DFT results

With harmonic transition-state theory on rev-vdW-DF2, we obtain for the reaction Ru(acac)2(CO)2* → Ru(CH3C(O)CHC(CH2)O)(acac)(CO)2* + H* on Ru(0001) precovered with 1.3 acac per nm² (1.59 nm² cell, acac: acetylacetonate) (remark: this method missed its lab check on clean surfaces' barriers; the barrier may be too high, as the path starts above the reactants' lowest state; any barrier to entering the layer is left out; may be too fast, as any rise to the separated fragments isn't counted) a log10 γ (reaction probability per gas-phase collision with the surface, no blocking by the layer, 300 °C) of 0.0.

With r2SCAN+rVV10, we obtain for the reaction Si3H8(g) → SiH(SiH3)2* + H* (dissociative adsorption) at two bonded surface atoms (bare Ge and bare Ge) on otherwise hydrogen-terminated Ge(110) surface (1.36 nm² surface cell) a zero-point energy correction to the activation energy from the adsorbed state of -0.03 eV, a ZPE(TS) − ZPE(separated reactants) of -0.01 eV, a zero-point vibrational energy (ZPVE) correction to the adsorption energy of the reactant before it reacts of 0.02 eV and a difference in zero-point energy between the product and the separated reactants (product minus reactants) of 0.05 eV.

Calculations on N on O's site next to a vacancy of La in hexagonal La2O3 (space group P-3m1) (charge +1, spin 1/2, on the O site with 4 La at a mean 2.39 Å, about C1 symmetry, nucleus: La with 7 O at 2.35 to 2.68 Å and 1 N at 3.24 Å, 3.24 Å from the atom with the most spin) with DD-PBE0 on HSE06 geometries yield a site spin magnetisation (Voronoi-cell integration) of 0.004 electrons.

With LAK on r2SCAN geometries, we obtain for an O atom (bonded to 1 In, 1 Ga and 1 Zn; 3.79 Å from the defect) at an O vacancy holding one H (charge +1; as H on metal; the missing O was bonded to 1 In, 1 Ga and 1 Zn; nearest metals Zn at 1.9 Å, In at 2.1 Å, Ga at 2.7 Å, Zn at 3.4 Å and Zn at 3.4 Å) in reduced-density amorphous InGaZnO4 (ρ = 5.53 g cm⁻³) (remark: such values missed their lab check; a learned potential made the glass; includes a lasting rearrangement of the glass; the sign means little, as η is near 1) a ¹⁷O quadrupolar coupling constant C_Q of 4.16 MHz.

With DFT (PBEsol), we obtain for tetragonal (P42/nmc) HfO2 with Mg on 9.38% of the cation sites and compensating vacancies on 4.69% of the O sites (stress-free, one quasi-random Hf29Mg3O61 cell) (remark: the same calculation in r2SCAN+rVV10 missed its lab check; the tetragonal cell is distorted, and is tetragonal only on average; nearer to cubic than to tetragonal) an E − E_Pca2_1 of -25.4 meV per formula unit.

With r2SCAN on r2SCAN+rVV10 geometries, we obtain for a Mo atom (in Cl4Mo; bonded to 4 Cl, and to 3 Rh of the surface) of the adsorbed product of the step MoCl5 → MoCl4* + Cl* on pristine Rh(111) (surface coverage 1.01 nm⁻²) (remark: the product may have lower forms) a Bader charge on Mo in the ground state of 1.39 e and a spin magnetic moment localised on the molybdenum site in the ground state (GS) of 1.18 μB.

With HSE06 at r2SCAN's lattice, we obtain for a hydrogen–vacancy defect pair (H_i–V_Al) in wurtzite aluminum nitride (charge state 0, Cs symmetry) (remark: the ground state's spin is unsure) a bond length r(H–N) in the defect centre of 1.026 Å and a H...N separation between the hydrogen of the defect and the closest acceptor it points towards of 2.429 Å.

Calculations on a surface Si atom (bonded to 6 Ni, and to Ti of the adsorbate; 1.4 Å below the adsorbate-free surface's top heavy atom) beside reacted TiCl4 (split into Cl3Ti (on Ni and Si) and Cl (on Si)) on clean (010)-oriented NiSi surface (Pnma convention, b shorter than a and c) (surface coverage 0.89 nm⁻²) with r2SCAN+rVV10 (remark: the thin slab distorts; the surface is metastable, as it has a lower form; other products may be lower) yield a min. Si-Ni bond distance of 2.27 Å, a maximum Si–Ni bond length of 2.53 Å and a silicon–titanium bond distance to the adsorbate of 2.52 Å.

Calculations on Mo(110) with adsorbed SiH3N(CH3)2 with detailed balance with unit sticking on r2SCAN+rVV10//rev-vdW-DF2 (remark: the same calculation in rev-vdW-DF2 missed its lab check on binding energies; some starts fell apart, so it may be short-lived) yield a log10 of the thermal desorption rate constant k_des in s⁻¹ at 200 °C of -16.5, a log10 of the thermal desorption rate constant k_des in s⁻¹ at 300 °C of -10.3 and a log10 of the thermal desorption rate constant k_des in s⁻¹ at 400 °C of -6.0.

With hybrid DFT (HSE06), we obtain for oxygen interstitial defect in a-Ga-Zn-O, Ga/Zn = 2/1 (peroxide site, distances for charge 0: r(Ga–O_a) = 1.85, 1.97 Å, r(Zn–O_b) = 2.03 Å, r(Ga–O_b) = 2.13 Å) (remark: a learned potential made the glass; not checked against measurements, and a related check on crystals missed; the RPA puts such levels lower in energy; one site in one model) a charge-state transition level (2−/0) under the CBM of 1.47 eV.

Calculations on a surface Si atom (bonded to 3 Si, and to Cl of the adsorbate; 3.1 Å below the adsorbate-free surface's top heavy atom) beside reacted ClF3 (split into Cl (on Si) and 3 × F (on Si)) on Si(100)-(2×1):Cl with Cl–Si–Si–Cl dimers (surface coverage 0.85 nm⁻²) with HSE06 ΔSCF on r2SCAN+rVV10 geometries (remark: other products may be lower) yield a Si 2p3/2 binding energy (referenced to the vacuum level of the adsorbate-free surface, calibrated to one measured line) of 105.89 eV and a Si 2p3/2 core-level shift with respect to the substrate line of 0.82 eV.

With r2SCAN + T-matrix and Boltzmann transport, we obtain for Sr on C's site in 3C-SiC (space group F-43m) (charge +4, no free-carrier scattering) (remark: this method missed its lab check on dopants that give free carriers; the defect's scattering is probably a little low; rough, as it's largely extrapolated to long waves; rough, as an atom is too loosely held to be harmonic) a lattice thermal conductivity at 300 K for a defect concentration of 1 × 10²¹ cm⁻³ of 36.0 W m⁻¹ K⁻¹.

With DFT-LDA, we obtain for antiparallel bilayer HfSe2 sliding from AbC AcB to AbC BaC stacking (P_⊥ = 2 GPa, sites bottom → top, anions uppercase) (remark: the same calculation in r2SCAN+rVV10 missed its lab check) a Frenkel–Kontorova soliton width for a shear wall of 3.24 nm.

With LAK + Boltzmann transport with a constant mean free path, we obtain for MnP-type SnPd (crystal structure from r2SCAN, cell edges b, a, c in order of increasing length) (remark: not checked against measurements) a three-axis-averaged transverse orbital Δρ/ρ(0) at Bℓ = 100 T nm (ℓ the mean free path) of 1.6 %, a three-axis-averaged transverse orbital Δρ/ρ(0) at Bℓ = 1000 T nm (ℓ the mean free path) of 33 %, a longitudinal orbital MR (three-axis average, field × mean free path = 100 T nm) of 0.48 % and a longitudinal orbital MR (three-axis average, field × mean free path = 1000 T nm) of 10 %.

With transition-state theory on rev-vdW-DF2//r2SCAN+rVV10, we obtain for Mo(CO)6 adsorbed on a full inhibitor layer of pivalic acid (bound by tBuCOOH + NH2* → C5H9O2* + NH3; 3.4 per nm²) on amorphous Si3N4, surface groups: 4.3 NH2/nm² + 4.3 NH/nm² (1.16 nm² slab cell, gas phase at 10 Pa) (remark: not checked against measurements; one patch of a glass that a learned potential made; the slab has a lower form; with estimated vibrations) a log10(equilibrium coverage) of the molecularly adsorbed species at 250 °C, as a fraction of sites and with reactions neglected of -10.4.

With PBE0-D3(BJ) on r2SCAN+rVV10 geometries, we obtain for the reaction Si-O + HBr → Si-Br + H-O of one molecule with one Si-O bond in Si2N2O glass (lowest obtained in a survey of bonds of the same type) (remark: barely checked against measurements; a learned potential made the glass; probably about 0.2 eV too low, to judge by coupled cluster on molecules; the attacked bond doesn't fully break) a relative TS energy ΔE_TS (w.r.t. the gas-phase reactant and guest-free glass) of 0.36 eV.

Calculations on a vacancy on an inner site of N in free-standing monolayer MoSi2N4 with r2SCAN+rVV10 yield a thermodynamically stable charge state with the Fermi level at mid-gap of 0.00 e.

With PBEsol on r2SCAN+rVV10 geometries, we obtain for a freestanding HfO2 membrane with (100) faces and 8 cation layers, derived from the tetragonal P42/nmc polymorph (indexing cell: 3.6 × 3.6 × 5.2 Å, supercell: 2×1, surfaces: bare) (remark: not checked against measurements; the film left that phase as it relaxed, and what it became depends on the search) a slab energy in excess of the bulk crystal divided by the total area of both surfaces of 1.229 J m⁻², a relative energy ΔE referenced to monoclinic P21/c bulk of 487.5 meV per cation and a vacuum-level difference ΔE_vac between the two sides (absolute value) of 0.00 eV.

Calculations on the reaction Ir(CH2CHCH2)2* + O* → Ir(CH2CHCH2)(CH2CCH2)* + OH* on Ir(111) with harmonic transition-state theory on r2SCAN+rVV10//rev-vdW-DF2 (remark: the same calculation in rev-vdW-DF2 missed its lab check on barriers; the barrier may be far too high, as the path may not begin at the reactant's lowest pose) yield a log10 of the site-normalized forward rate constant in s⁻¹ at unit coverages, 200 °C of -2.3, a log10 of the site-normalized forward rate constant in s⁻¹ at unit coverages, 300 °C of 0.4, a log10 of the site-normalized forward rate constant in s⁻¹ at unit coverages, 400 °C of 2.4 and a base-10 logarithm of the per-site reverse rate constant in s⁻¹ at 300 °C and unit coverages of -0.2.

With hybrid DFT (HSE06), we obtain for a C dangling bond (backed by three Si) with added F near the interface of SiO2 on the polar faces of 4H-SiC (0.9 Å into the 4H-SiC from interface 2, the C face, (000-1), of 4H-SiC against SiO2) (remark: one site in one model) a total spin moment in charge state 0 of 0.00 μB, a distance from the F atom to its nearest bonded neighbor, C, in the 0 charge state of 1.423 Å and a net atomic charge on the F atom from IAO population analysis, charge state 0 of -0.31 e.

Calculations on a Ga atom (neighbours O at 1.82, 1.82 and 1.86 Å; nearest metal Zn at 2.93 Å; 1.79 Å from the defect) at an O vacancy (charge +1; the missing O was bonded to 1 In and 2 Ga; nearest metals Ga at 1.8 Å, Ga at 1.9 Å, In at 2.7 Å, Zn at 3.4 Å and In at 3.5 Å) in amorphous In-Ga-Zn oxide (In:Ga:Zn = 1:3:2) with DFT (r2SCAN) (remark: not checked against measurements; a learned potential made the glass; this method's Ga and In couplings were 30 to 70% too small in two measured radicals; the isotropic part lacks core polarization; this form is never the stable one in HSE06) yield a ⁶⁹Ga isotropic HFC constant of 815 MHz, a ⁶⁹Ga principal hyperfine coupling (smallest in magnitude) of 765 MHz, a principal value of A(⁶⁹Ga) with the second-largest magnitude of 769 MHz and a ⁶⁹Ga hyperfine principal value (largest in magnitude) of 909 MHz.

With scalar-relativistic MP2, we obtain for the Ne + Zn system (two neutral atoms in free space) (lowest state found, E(AB) − E(A) − E(B)) (remark: not checked against measurements) an interatomic potential energy U(r) at r = 0.45 Å of 808.3 eV, an interatomic potential energy U(r) at r = 0.5 Å of 591.5 eV, an interatomic potential energy U(r) at r = 0.6 Å of 338.2 eV, an interatomic potential energy U(r) at r = 0.7 Å of 206.4 eV, an interatomic potential energy U(r) at r = 0.8 Å of 129.4 eV and an interatomic potential energy U(r) at r = 0.9 Å of 79.07 eV.

With HSE06 on r2SCAN+rVV10 geometries, we obtain for Sr-doped 180° (100) domain wall (Sr on the Hf site) in the polar orthorhombic Pca2_1 phase of HfO2 (with the tetragonal pattern reversed and the polar layers in register, charge -2, defect at (0, 0, 0) of the non-polar parent's cell, one defect per 51 Å² of wall, wall moving with oxygen crossing the cation plane) (remark: not checked against measurements) an energy barrier for moving the defect-free domain wall over the same wall area of 0.097 eV.

With TASK, we obtain for an O vacancy with added 2 H near the interface of orthorhombic Hf0.5Zr0.5O2(100) on amorphous SiO2 (0.7 Å from interface 1, on the orthorhombic Hf0.5Zr0.5O2 side) (remark: one site in one model; the passivant doesn't stay bonded at the defect; its depth differs with its charge; the same calculation in HSE06 missed its lab check) a trap level E_t(+4/+2) referenced to E_V of orthorhombic Hf0.5Zr0.5O2 of 1.93 eV.